{"compound": "L10 NiFe", "space_group": "P4/mmm", "system": "+0.8% uniaxial strain along [001]", "method": "EAM (force field)", "energy relative to the unstrained cell [meV/atom]": 0.152, "uniaxial stress, positive in tension [GPa]": 0.576}
{"compound": "rutile SnO2", "space_group": "P42/mnm", "system": "+3% biaxial strain in the (001) plane, other dimensions held", "method": "DFT (PBE)", "energy relative to the unstrained cell [meV/atom]": 20.00, "mean in-plane stress, positive in tension [GPa]": 7.582}
{"compound": "2H-lead diiodide", "space_group": "P-3m1", "system": "-0.75% biaxial strain in the (0001) plane", "method": "PET-OMat-S+D3(BJ) (machine-learned potential)", "energy relative to the unstrained cell [meV/atom]": 0.366, "mean in-plane stress, positive in tension [GPa]": -0.190}
{"compound": "Ga2AlSbAs2", "space_group": "P3m1", "system": "-1% uniaxial strain along [11-20]", "method": "PET-OMat-S+D3(BJ) (machine-learned potential)", "energy relative to the unstrained cell [meV/atom]": 0.741, "uniaxial stress, positive in tension [GPa]": -0.931}
{"compound": "wurtzite gallium mononitride", "space_group": "P63mc", "system": "+4.5% shear strain between [1-100] and [0001]", "method": "DFT (PBE)", "energy relative to the unstrained cell [meV/atom]": 6.726, "shear stress [GPa]": 4.014}
{"compound": "HfSi3O8", "space_group": "C2/m", "system": "+1.5% shear strain between [010] and [100]", "method": "DFT (PBEsol)", "energy relative to the unstrained cell [meV/atom]": 1.140, "shear stress [GPa]": 2.744}
{"compound": "CrCTe", "space_group": "Pmn21", "system": "+1% biaxial strain in the (010) plane", "method": "MACE-MPA-0 (machine-learned potential)", "energy relative to the unstrained cell [meV/atom]": 1.082, "mean in-plane stress, positive in tension [GPa]": 1.100}
{"compound": "Sr3ZrTi2O9", "space_group": "P-3m1", "system": "+1.5% biaxial strain in the (11-20) plane", "method": "rigid-ion Morse (force field)", "energy relative to the unstrained cell [meV/atom]": 5.723, "mean in-plane stress, positive in tension [GPa]": 4.665}
{"compound": "silver hafnium molybdenum fluoride (Ag2HfMoF12)", "space_group": "Cmmm", "system": "+2% uniaxial strain along [010]", "method": "rev-vdW-DF2", "energy relative to the unstrained cell [meV/atom]": 0.178, "uniaxial stress, positive in tension [GPa]": 0.287}
{"compound": "InGaN2", "space_group": "P3m1", "system": "+3.6% shear strain between [0001] and [1-100]", "method": "DFT (PBEsol)", "energy relative to the unstrained cell [meV/atom]": 3.256, "shear stress [GPa]": 2.158}
{"compound": "β-cristobalite silicon(IV) oxide", "space_group": "I-42d", "system": "+0.5% biaxial strain in the (001) plane", "method": "non-SCC DFTB (tight binding)", "energy relative to the unstrained cell [meV/atom]": 0.085, "mean in-plane stress, positive in tension [GPa]": 0.195}
{"compound": "strontium titanium ruthenium oxide (Sr2TiRuO6)", "space_group": "I4/m", "system": "+2.4% biaxial strain in the (001) plane", "method": "SevenNet-0 (machine-learned potential)", "energy relative to the unstrained cell [meV/atom]": 9.806, "mean in-plane stress, positive in tension [GPa]": 5.197}
{"compound": "Ti2CN", "space_group": "P-3m1", "system": "+0.75% uniaxial strain along [0001]", "method": "GFN1-xTB (tight binding)", "energy relative to the unstrained cell [meV/atom]": 0.858, "uniaxial stress, positive in tension [GPa]": 2.932}
{"compound": "titanium aluminum carbide (Ti5Al2C3)", "space_group": "R-3m", "system": "+2% biaxial strain in the (0001) plane", "method": "MACE-MPA-0 (machine-learned potential)", "energy relative to the unstrained cell [meV/atom]": 11.53, "mean in-plane stress, positive in tension [GPa]": 6.744}
{"compound": "magnesium zinc oxide (MgZn2O3)", "space_group": "Cm", "system": "+2% uniaxial strain along [010]", "method": "MACE-MPA-0 (machine-learned potential)", "energy relative to the unstrained cell [meV/atom]": 1.762, "uniaxial stress, positive in tension [GPa]": 2.264}
{"compound": "ordered Mg0.5Zn0.5O", "space_group": "P-4m2", "system": "+2% biaxial strain in the (001) plane", "method": "rigid-ion Morse (force field)", "energy relative to the unstrained cell [meV/atom]": 1.733, "mean in-plane stress, positive in tension [GPa]": 1.086}
{"compound": "Hf2Zr4C3N3", "space_group": "C2/m", "system": "+2.4% biaxial strain in the (100) plane", "method": "PET-OMAD-S (machine-learned potential)", "energy relative to the unstrained cell [meV/atom]": 20.24, "mean in-plane stress, positive in tension [GPa]": 10.86}
{"compound": "ordered ZnSe0.2Te0.8", "space_group": "Imm2", "system": "+2.25% biaxial strain in the (001) plane, other dimensions held", "method": "DFT (r2SCAN)", "energy relative to the unstrained cell [meV/atom]": 9.246, "mean in-plane stress, positive in tension [GPa]": 2.365}
{"compound": "In2Ga2Sb3P", "space_group": "R3m", "system": "+1% biaxial strain in the (0001) plane", "method": "PET-OMat-S (machine-learned potential)", "energy relative to the unstrained cell [meV/atom]": 1.593, "mean in-plane stress, positive in tension [GPa]": 0.841}
{"compound": "Sr2HfZrO6", "space_group": "P21/c", "system": "+2.4% biaxial strain in the (001) plane, other dimensions held", "method": "DFT (PBE)", "energy relative to the unstrained cell [meV/atom]": 16.31, "mean in-plane stress, positive in tension [GPa]": 7.675}
{"compound": "Zn5S3Se2", "space_group": "R3m", "system": "+2% uniaxial strain along [1-100]", "method": "Stillinger-Weber (force field)", "energy relative to the unstrained cell [meV/atom]": 2.203, "uniaxial stress, positive in tension [GPa]": 1.692}
{"compound": "cadmium zinc tungsten oxide (CdZnW2O8)", "space_group": "P2", "system": "-1.5% biaxial strain in the (010) plane", "method": "PET-OMat-S (machine-learned potential)", "energy relative to the unstrained cell [meV/atom]": 3.702, "mean in-plane stress, positive in tension [GPa]": -3.179}
{"compound": "Mn-Fe compound MnFe4", "space_group": "I4/mmm", "system": "+1% biaxial strain in the (001) plane", "method": "MEAM (force field)", "remark": "doubtful: it relaxed to a cell whose proportions differ from the given one's by over 8%", "energy relative to the unstrained cell [meV/atom]": 0.730, "mean in-plane stress, positive in tension [GPa]": 0.911}
{"compound": "ZrMoN2", "space_group": "P-6m2", "system": "+2% biaxial strain in the (10-10) plane, other dimensions held", "method": "SevenNet-0 (machine-learned potential)", "energy relative to the unstrained cell [meV/atom]": 17.71, "mean in-plane stress, positive in tension [GPa]": 12.33}
{"compound": "ordered Sn0.25Ge0.625Si0.125", "space_group": "I-42m", "system": "-1% biaxial strain in the (001) plane", "method": "GFN1-xTB (tight binding)", "energy relative to the unstrained cell [meV/atom]": 1.495, "mean in-plane stress, positive in tension [GPa]": -0.910}
{"compound": "lead zirconium tin oxide (Pb2ZrSnO6)", "space_group": "P4mm", "system": "-0.75% biaxial strain in the (100) plane", "method": "DFT (PBEsol)", "energy relative to the unstrained cell [meV/atom]": 1.618, "mean in-plane stress, positive in tension [GPa]": -2.211}
{"compound": "palladium gallium bismuth sulfide (Pd3GaBiS2)", "space_group": "R-3m", "system": "-1.5% biaxial strain in the (10-10) plane", "method": "SevenNet-l3i5 (machine-learned potential)", "energy relative to the unstrained cell [meV/atom]": 1.625, "mean in-plane stress, positive in tension [GPa]": -0.953}
{"compound": "copper lead oxide (Cu2PbO2)", "space_group": "C2/c", "system": "-0.75% biaxial strain in the (010) plane", "method": "DFT (PBE)", "energy relative to the unstrained cell [meV/atom]": 0.509, "mean in-plane stress, positive in tension [GPa]": -0.592}
{"compound": "wurtzite-derived magnesium germanium nitride", "system": "-2.25% biaxial strain in the (001) plane", "method": "PET-OMAD-S (machine-learned potential)", "energy relative to the unstrained cell [meV/atom]": 12.66, "mean in-plane stress, positive in tension [GPa]": -7.941}
{"compound": "MgS (magnesium monosulfide)", "space_group": "P63mc", "system": "-1% uniaxial strain along [1-100]", "method": "MACE-MPA-0 (machine-learned potential)", "energy relative to the unstrained cell [meV/atom]": 0.392, "uniaxial stress, positive in tension [GPa]": -0.537}
{"compound": "ScInN2", "space_group": "R-3m", "system": "+1% biaxial strain in the (10-10) plane", "method": "DFT (PBEsol)", "energy relative to the unstrained cell [meV/atom]": 2.907, "mean in-plane stress, positive in tension [GPa]": 3.818}
{"compound": "cesium lead chloride (Cs4PbCl6)", "space_group": "R-3c", "system": "-2.4% biaxial strain in the (11-20) plane, other dimensions held", "method": "PET-OMAD-S (machine-learned potential)", "energy relative to the unstrained cell [meV/atom]": 4.894, "mean in-plane stress, positive in tension [GPa]": -0.957}